polar orthorhombic Hf0.5Zr0.5O2 (space group 29) with cation-site Gd at 12.5% and compensating O vacancies on 3.12% of the O sublattice, (111) film at -2% biaxial strain, one quasi-random Hf14Zr14Gd4O62 cell, single domain, axis 1 the long one and 3 along the polarization as counted from fluorite
functional: LDA
remark: not checked against measurements
elastic stiffness coefficient c44 (Voigt notation): 75 GPa
elastic stiffness coefficient c55 (Voigt notation): 77 GPa
elastic stiffness coefficient c66 (Voigt notation): 104 GPa

gaseous InMe2(Me-amd), name: (N,N'-dimethylacetamidinato)dimethylindium
functional: ωB97M-V//ωB97X-D3(BJ)
energy of the relaxed cation relative to the cation at the neutral geometry: -0.34 eV

oxidation of the Si-Ge bond in the SiGe cluster model SiH2(OH)-GeH3 by aqueous peracetic acid, 3 further explicit waters, etchant at 1 mol/L, an alternative to the lowest path found, one-step oxidation
functional: ωB97M-V/C-PCM//B3LYP-D4
remark: this method missed its lab check; ωB97M-V's barriers for Ge and SiGe are far above those from measured etch rates
Δ‡G at 25 °C (greatest increase from the reactants or any preceding local minimum): 108.3 kJ/mol

am-SiO2 with a surface OH concentration of 4.1 per nm², F atom (in F4W; bonded to W; one of 4 alike) of the adsorbed product of the step O-H* + O-WF5* → (O)2WF4* + HF (earlier: WF6 binds at O-H and loses F as HF), coverage 0.69 per nm²
functional: PBEsol ΔSCF on r2SCAN+rVV10 geometries
remark: its lab check passed, but had no case like this; one small patch, and a learned potential made the glass; the surface is metastable, as it has a lower form; the product may have lower forms
F 1s binding energy (referenced to the vacuum level of the adsorbate-free surface, calibrated to one measured line): 691.39 eV

anatase-phase TiO2 in which zirconium replaces 1 of the titanium atoms in 8 formula units, (001) film at -2% biaxial strain, space group P2
functional: GGA-PBEsol
remark: not checked against measurements; its symmetry isn't settled
strain energy relative to the unstrained cell: 24.0 meV per formula unit
average in-plane stress (tensile positive): -5.4 GPa

zincblende Si0.5Ge0.5 [F-43m], vacancy–B complex (V_{Si}–B_{Si}), an ordered alloy, in its lowest form at each charge
functional: DD-r2SCAN
remark: the spin is unsure; the pair may not be bound; not checked against measurements
relaxation volume in charge state -2 with the Fermi level at the valence band maximum: -26.0 Å³
ΔV_rel (q = -2, E_F = E_C): -20.7 Å³
biaxial strain coefficient of the defect formation energy ((001) plane, tensile positive), lowest value over all orientations, charge state -2, Fermi energy at the valence-band edge: 140 meV/%
max. slope of formation energy vs. (001) biaxial tensile strain across orientational variants of the defect, q = -2, E_F = VBM: 204 meV/%
strain derivative of the defect formation energy for uniaxial stress along [110] (tensile strain positive), charge state -2, E_F at the VBM, minimum over defect orientations: 44 meV/%
max ∂E_form/∂ε for [110] uniaxial stress, tension positive, maximum taken over orientations, charge state q = -2, ε_F = VBM: 101 meV/%

Ge•(Si₂Ge) dangling bond near the relaxed Si0.25Ge0.75(001)/SiO2 boundary, 1.4 Å into the Si0.25Ge0.75 from interface 1, total charge +1, reaction: Ge-H + H in a bond of the channel → bare Ge + H2
functional: HISS
remark: one path at one site in one model; the reactants have a lower arrangement; the same calculation in HSE06 missed its lab check
E_TS − E_IS: 0.95 eV
reaction energy: -0.01 eV

CH3CH2OH(a) → CH3CH2O(a) + H(a) on the Ru(0001) facet
functional: RPBE//rev-vdW-DF2
activation energy (E_a) relative to the adsorbed reactant state: 0.85 eV
E_TS − E(gas-phase reactant): 0.83 eV

gaseous GaMe2(NHMe), name: dimethyl(methylamido)gallium
functional: ωB97X-D3(BJ)
Ga Hirshfeld charge: 0.51 e
Hirshfeld partial charge on each Me ligand: -0.16 e
Hirshfeld charge on the methylamido ligand: -0.19 e

Zr(NMe2)4 adsorbed on fluorinated α-Al2O3(0001), with 15.3 bridging F per nm², coverage 0.73 per nm², intact
functional: ωB97M-V//r2SCAN+rVV10
remark: not checked against measurements
E_ad (negative values indicate attraction to the surface): -0.64 eV

the gas-phase dissociative ionization e⁻ + BH2(OiPr) → BH2 + OiPr⁺ (rearranged) + 2 e⁻
functional: r2SCAN-D4//ωB97X-D3(BJ)
remark: not checked against measurements
reaction threshold energy from thermochemistry at 0 K: 11.44 eV

gas-phase dissociative electron attachment e⁻ + AlMe2(AsH3) → AlMe(AsH3) + CH3⁻
functional: ωB97M-V//ωB97X-D3(BJ)
remark: not checked against measurements
reaction threshold energy from thermochemistry at 0 K: 1.87 eV

β-Si3N4(0001) with NH2 and NH coverages of 6.0 and 6.0 nm⁻², band of the scissor of NH2 bonded to two Si (one mode per cell) at the reacting site before the step N-MoF5* + N2H4 → N-MoF4(NHNH2)* + HF (earlier: MoF6 binds at N-H and loses F as HF; one surface proton had also moved), 1.5 nm² cell
functional: rev-vdW-DF2
remark: such values missed their lab check in r2SCAN+rVV10
ν̃_harm: 1547 cm⁻¹

underdense amorphous InGaZnO4 of density 4.75 g/cm³, H atom (neighbours Ga at 1.59 Å (which has 3 O), In at 2.33 Å (5 O); nearest O at 2.60 and 2.71 Å) at an O vacancy holding one H (charge +1; as H on metal; the missing O was bonded to 2 In and 1 Ga; nearest metals Ga at 1.8 Å, In at 2.3 Å, In at 2.4 Å, Ga at 3.3 Å and Zn at 3.4 Å)
functional: LAK on r2SCAN geometries
remark: such values missed their lab check, which had only other elements; a learned potential made the glass
C_Q(²H): 0.082 MHz
electric-field-gradient (EFG) asymmetry η: 0.03

silicon-rich hydrogenated amorphous silicon nitride (SiN:H) with 13% H (modelled as Si52N56H16), reaction Si-N + H2O → Si-OH + H-N of one molecule with one Si-N bond, at one 1.81 Å bond picked for a low product, with the attacked Si bonded to 1 H, 2 N and 1 Si, and the leaving N to 3 Si at angles of 107° and 133° to the bond
functional: r2SCAN+rVV10
remark: this method missed its lab check on reaction energies; the glass is a bond-switching model; includes a lasting rearrangement of the glass
reaction energy ΔE referenced to the isolated molecule and the bare glass, negative if favorable: -1.29 eV

clean Mo(110), C atom (bonded to 2 H and 2 C; one of 2 alike) of intact adsorbed BuOH, coverage 0.89 per nm²
functional: r2SCAN ΔSCF on r2SCAN+rVV10 geometries
remark: not checked against measurements
core-level C 1s binding-energy shift (relative to C bonded to 2 H and 2 C in gaseous BuOH, 1.52 and 1.52 Å from its heavy neighbours, after adding the adsorbate-free surface's work function): -0.58 eV
initial-state part of the C 1s shift (relative to C bonded to 2 H and 2 C in gaseous BuOH, 1.52 and 1.52 Å from its heavy neighbours, after adding the adsorbate-free surface's work function): 1.50 eV
final-state (screening) part of the C 1s shift (relative to C bonded to 2 H and 2 C in gaseous BuOH, 1.52 and 1.52 Å from its heavy neighbours, after adding the adsorbate-free surface's work function): -2.08 eV